At the ωB97M-V/SMD//B3LYP-D4 level, Ge–H bond scission in GeH3-H by F⁻(aq) (3 further explicit waters, etchant at 1 mol/L, direct path with no adduct) (remark: this method missed its lab check; ωB97M-V's barriers for Ge and SiGe are far above those from measured etch rates) shows a ΔG‡(25 °C, largest rise from reactants or any earlier minimum) of 170.6 kJ/mol, a log10 of the Eyring rate constant per bond (s⁻¹) at 25 °C and 1 M etchant of -17.1 and a decimal logarithm of the second-order Eyring rate coefficient per bond in dm³ mol⁻¹ s⁻¹ at 25 °C and infinite dilution of -17.1.
According to r²SCAN+rVV10, a surface W atom (bonded to 10 W, and to Cl of the adsorbate; level with the adsorbate-free surface's top heavy atom; one of 7 alike) beside reacted SiCl4 (split into ClSi (on W) and 3 × Cl (on W)) on clean (110) surface of tungsten (coverage 0.88 per nm²) (remark: other products may be lower) has a W-W bond length (min) of 2.68 Å, a maximum bond distance r_max(W–W) of 3.14 Å and a length of the W-Cl bond to the adsorbed species of 2.53 Å.
At the r²SCAN on r²SCAN+rVV10 geometries level, a Cl atom (bonded to 3 Pt of the surface) of the adsorbed product of the step HfCl4 → HfCl3* + Cl* on clean (111) surface of platinum (coverage 0.94 per nm²) (remark: the program warned about the relaxation's electronic state; the product may have lower forms) shows an atoms-in-molecules (AIM) charge on Cl in the ground state of -0.29 e, a Bader charge of Cl with the core hole (hole charge included) of 0.04 e and a number of electrons gained by the adsorbate on core-hole formation from Bader analysis, which overestimates the charge transfer of 0.70.
At the r²SCAN with semicore states level, an O atom (bonded to 1 In and 2 Zn at 1.85 to 2.04 Å) in InGaZnO4 in a low-density amorphous state at 5.24 g/cm³ (defect-free, quenched sample 4) (remark: such values missed their lab check; a learned potential made the glass) shows a ¹⁷O QCC (C_Q) of 4.37 MHz.
According to transition-state theory with Eckart tunneling on ωB97M-V//ωB97X-D3(BJ), the gas-phase ligand-exchange reaction AlF3 + SiH2I2 → AlF2I + SiH2FI (remark: not checked against measurements; overstated, as the saddle lies below the reactants) has a log10 k_HPL at 100 °C (k in cm³/molecule/s) of -13.8, a log10 k_HPL at 200 °C (k in cm³/molecule/s) of -13.9, a log10 k_HPL at 300 °C (k in cm³/molecule/s) of -14.0 and a log10 k_HPL at 400 °C (k in cm³/molecule/s) of -14.0.
At the r²SCAN+rVV10 level, the etch step (*O)2SiF2 + HF(g) + H2O(g) → (*O)SiF3 + *OH + H2O(g) (HF breaking the Si-O back bond, with H2O as the proton's relay) on a-SiO2 with 4.1 OH/nm² (at a site where one Si atom starts bonded to F at 1.58, F at 1.58, O at 1.59, O at 1.61 Å, 1.45 nm² cell) (remark: this method missed its lab check on barriers; a better way to the gas may need less; one patch of a glass that a learned potential made; one site of one small amorphous model; the reference surface relaxed to a lower form; the surface is metastable, as it has a lower form) shows an overall barrier including desorption (largest rise from any state to a later one) of 0.99 eV.
At the RPA+rSE@PBEsol//r²SCAN+rVV10 level, InMe3 adsorbed on amorphous Al2O3 with 7.2 OH per nm² (coverage 0.90 per nm², intact) (remark: not checked against measurements; one small patch, and a learned potential made the glass; the surface is metastable, as it has a lower form; at best metastable, as a reacted form is lower in r2SCAN+rVV10; a bond of the surface opens) shows an electronic adsorption energy ΔE_ads, exothermic negative of -1.25 eV.
According to DFT-r2SCAN, a Rh_Ga center in GaN has a d_min(Rh–N), q = -1 of 2.12 Å and an off-center displacement of Rh (charge state -1) of 0.06 Å.
According to r²SCAN-D4//ωB97X-D3(BJ), the gas-phase ion-pair formation e⁻ + RhCp(SMe2) → RhCp⁻ + Me2S⁺ + e⁻ (remark: not checked against measurements; a ground state's spin is unsure) has a thermochemical onset at 0 K of 9.15 eV.
According to transition-state theory on r²SCAN+rVV10, RuO4 adsorbed on a full inhibitor layer of HCOOH (bound by HCOOH → CHO2* + ½ H2; 6.7 per nm²), less one molecule per cell, on bare copper(111) (1.48 nm² cell) (remark: not checked against measurements; with estimated vibrations) has an Arrhenius activation energy of molecular desorption at 250 °C of 2.50 eV, a lg(A/s⁻¹) for desorption of the undissociated molecule, T = 250 °C of 17.0, a log10 k_des (k_des in s⁻¹) for desorption of the intact molecule at 150 °C of -12.8, a log10 k_des (k_des in s⁻¹) for desorption of the intact molecule at 250 °C of -7.0 and a log10 k_des (k_des in s⁻¹) for desorption of the intact molecule at 350 °C of -3.2.
At the r²SCAN ΔSCF level, the O atom (of those within 4 Å) whose 1s level changes most at an O vacancy (charge +2) in amorphous oxide of Ga and Zn in the atomic ratio 1:1 (remark: not checked against measurements; a learned potential made the glass; some sites include a lasting rearrangement of the glass) shows a site-to-site variation (1σ) in the O 1s core-level shift across 8 sites of 0.73 eV.
At the RPBE//rev-vdW-DF2 level, the reaction Ru(C2H5)Cp(CO)2* → Ru(CH3CH)Cp(CO)2* + H* on Ru(0001) precovered with 1.3 (Cp) per nm² (1.59 nm² cell) shows an intrinsic activation energy of the surface step, from the adsorbed reactant of 0.50 eV, an apparent activation barrier, referenced to the gas-phase reactant of 0.30 eV and a difference in gas-referenced transition-state energy between the covered and clean surfaces (covered − clean) of 0.18 eV.
At the DFT-r2SCAN level, an O atom (bonded to 3 In; 3.10 Å from the defect) at interstitial H (charge -1; as H on metal; nearest metals Zn at 1.6 Å, In at 1.8 Å, In at 3.2 Å, In at 3.4 Å and Ga at 3.5 Å) in a-InGaZnO (In:Ga:Zn = 2:1:1) (remark: such values missed their lab check; a learned potential made the glass; usually not the lowest form at this charge; includes a lasting rearrangement of the glass) shows a ¹⁷O QCC (C_Q) of 4.01 MHz and an asymmetry η_Q of the quadrupole coupling tensor of 0.54.
According to DFT-r2SCAN, vacancy-mediated migration of cobalt in Ti (P63/mmc, #194) (on Ti's site, paired with a vacancy of Ti) (remark: not checked against measurements; a lower path may be missing) has a barrier to migration parallel to the (001) plane of 0.91 eV, an upper bound on the migration barrier for three-dimensional diffusion of 0.93 eV and an energy of the highest solute–vacancy exchange transition state above the lowest-energy solute–vacancy pair of 0.91 eV.
At the scalar-relativistic Hartree-Fock level, an isolated system of one neutral bromine atom and one neutral cadmium atom (lowest electronic state found, spin-unrestricted) (remark: unlike r2SCAN's) shows an excess of α over β electrons at an interatomic distance of 0.4 Å of 3 and an excess of α over β electrons at an interatomic distance of 0.45 Å of 3.
According to r²SCAN+rVV10, the etch step (*Ge)(*Si)(*SiF)SiF + HF(g) → (*Ge)(*SiF)SiF2 + *SiH (HF breaking the Si-Si back bond; Ge in place of one of the site's Si neighbours) on (2×1) Si(100) with one fluorine atom chemisorbed on each atom of the surface dimers (1.18 nm² cell) has a Si-F distance at the transition state (a bond that the reaction forms) of 1.89 Å, a Si-H distance at the transition state (a bond that the reaction forms) of 1.97 Å, a scissile F–H bond length in the transition structure of 1.05 Å, a TS bond distance of the Si–Si bond cleaved in the reaction of 2.76 Å and a ν_imag(TS) (lower bound) of 456 cm⁻¹.
At the LAK level, C_i in the Ru(0001)/a-SiO2/Ru(0001) stack with 1.1 excess O per nm² (1.0 Å from the electrode's outer plane at interface 1, 10.5×10¹³ per cm²) (remark: one site in one model) shows an electron transfer to the electrode from the defect (QTAIM/Bader), number of electrons of -0.72 and a QTAIM atomic charge of C of -0.74 e.
At the B3LYP-D4/C-PCM with no outer waters level, aqueous [Co(SO4)(OH)(H2O)4]⁻ (octahedral, quartet, ligand bound by 1 sulfuryl O; ligand, in any protonation state: sulfate) shows a maximum harmonic vibrational wavenumber of 3834 cm⁻¹.
According to DFT-HSE06, interstitial H in a non-crystalline In-Ga-Zn mixed oxide (In:Ga:Zn = 1:1:2 by moles of metal) (162-atom sample no. 5, Fermi level at the conduction band minimum, against ½H2) (remark: a learned potential made the glass; not checked against measurements) has a formation energy of the energetically most favourable site, charge +1 of -1.01 eV and a formation energy of the charge -1 defect at its most stable site, with only hydrides counted in the -1 state of 0.80 eV.
At the DFT-r2SCAN level, 3C-SiC (F-43m) with In on 6.25% of the C sites (3.0×10²¹ cm⁻³) (periodic array of neutral dopants, at the undoped r2SCAN lattice, no spin-orbit coupling) (remark: not checked against measurements; the valence band edge is ill-defined) shows a calculated mean energy of the In p level in the gap (above the valence band edge) of 1.35 eV, a calculated bottom of the In p level in the gap (above the valence band edge) of 0.89 eV, a calculated top of the In p level in the gap (above the valence band edge) of 1.81 eV, an electron filling of the indium p level in the bandgap of 86 % and a share on In of the In p level in the gap of 31 %.
At the RPBE//rev-vdW-DF2 level, the decomposition of adsorbed HCN to adsorbed CH and adsorbed N on silicon-terminated tetragonal MoSi2(112) with 16.9 extra silicon atoms preadsorbed per square nanometer (1.24 nm² cell) (remark: not checked against measurements; the surface itself rearranges; the layer rearranges into a lower form than its reference; the layer has a lower arrangement that the search missed) shows a ΔE_r (each adsorbed species calculated separately) of -0.16 eV.
At the rev-vdW-DF2 level, the reaction Sc(CH3CH(CH2)CH3)Cp2* → Sc(CH3C(CH2)CH3)Cp2* + H* on Al/Sc-terminated Al3Sc(111) shows a d(C–H) at the transition state for the bond being cleaved of 1.70 Å, a ν_imag of the transition state (magnitude, slab frozen) of 558 cm⁻¹, a net Bader charge of the adsorbate at the transition state of -0.41 e and a ZPVE correction to the forward barrier height of -0.17 eV.
According to HSE06 (partly with r²SCAN force constants) + Boltzmann transport (3- and 4-phonon and isotope scattering), tetragonal GeO2 (averaged over directions) (remark: not checked against measurements) has a κ_lat at 300 K with boundary scattering (L = 20 nm) of 15.2 W/mK, a κ_lat at 300 K with boundary scattering (L = 100 nm) of 27.9 W/mK and a κ_lat at 300 K with boundary scattering (L = 1000 nm) of 42.7 W/mK.
According to r²SCAN with HSE06 band edges, a Li_i center in Dy2O3 (Ia-3, #206) (in the growth that favours it most, with chemical potentials relative to the elements of 0 eV for Li) (remark: a lower state may be missing; the guest's 4f shell is frozen; not checked against measurements) has a formation energy (charge +1, Fermi level at VBM) of -3.70 eV, a formation energy (charge -1, Fermi level at VBM) of 6.79 eV and a defect formation energy at mid-gap of -0.97 eV.
At the optB88-vdW//rev-vdW-DF2 level, Al(CH3)Cl(ads) → AlCl(ads) + CH3(ads) on mixed-terminated (Al/Ni) NiAl(110) (remark: the same calculation in rev-vdW-DF2 missed its lab check) shows an intrinsic activation energy of the surface step, from the adsorbed reactant of 0.78 eV.
According to scalar-relativistic PBE0, an isolated system of one neutral boron atom and one neutral platinum atom (lowest electronic state found, spin-unrestricted) (remark: unlike r2SCAN's) has an excess of α over β electrons at an interatomic distance of 0.2 Å of 1 and an excess of α over β electrons at an interatomic distance of 0.25 Å of 1.
According to DFT-r2SCAN, an O atom (bonded to 4 In; 2.90 Å from the defect) at an O vacancy holding one H (charge +1; as H on metal; the missing O was bonded to 3 In and 1 Zn; nearest metals Zn at 2.0 Å, In at 2.2 Å, In at 2.5 Å, In at 2.5 Å and In at 3.6 Å) in a-InGaZnO (In:Ga:Zn = 3:1:2) (remark: such values missed their lab check; a learned potential made the glass) has a ¹⁷O QCC (C_Q) of 2.92 MHz and an asymmetry η_Q of the quadrupole coupling tensor of 0.11.
At the harmonic transition-state theory on RPBE//rev-vdW-DF2 level, the surface reaction Ta(NH)Br(a) → Ta(NH)(a) + Br(a) on the N termination of ε-TaN(10-11) shows a log10 k_fwd (s⁻¹) at 200 °C of 4.7, a log10 k_fwd (s⁻¹) at 300 °C of 6.1, a log10 k_fwd (s⁻¹) at 400 °C of 7.0 and a 300 °C reverse rate constant per site at unit coverages, log10(k/s⁻¹) of 10.3.
At the PBE0-D3(BJ) level, gaseous BCl(OH)2 shows a distance from the central B to the ligand Cl atom of 1.788 Å, a distance from the central B to the ligand O atom of 1.349 Å, an intrinsic atomic orbital (IAO) charge of the central B atom of 0.56 e and a Bader charge of the central B atom of 2.30 e.
According to PBE0-D3(BJ)//ωB97X-D3(BJ), the gas-phase bond fission of MoCl5(NH2) yielding MoCl4(NH2) + Cl (remark: not checked against measurements) has a ΔE_diss(0 K) of 1.12 eV.
According to HSE06 on r²SCAN geometries, an In atom (bonded to 6 O; 3.62 Å from the defect) at interstitial H (charge +1; as a hydroxyl; nearest metals Zn at 2.3 Å, Zn at 2.6 Å, In at 2.6 Å, In at 2.6 Å and Ga at 2.8 Å) in amorphous In-Ga-Zn oxide (In:Ga:Zn = 5:1:3) (remark: such values missed their lab check, which had only other elements; a learned potential made the glass) has a ¹¹⁵In quadrupolar coupling constant C_Q of 166 MHz.
At the CCSD(T)//PBE0-D3(BJ) level, the gas-phase reaction TaEt5 → TaEt4 + Et shows a DH_298 (bond dissociation enthalpy) of 233.9 kJ/mol.